DFT results

Q: What does r2SCAN shifted to the HSE06 gap give for ZnO (space group R3m)?
A: The refractive index perpendicular to the c axis at 589 nm is 2.06 and the refractive index along the c axis at 589 nm is 2.07.
In experiments on ZnO (zincite, P63mc), the refractive index is 2.013 (single crystal, at 589 nm, in the basal plane, natural mineral, often Mn-bearing) and the refractive index is 2.02 (at 589 nm, along c).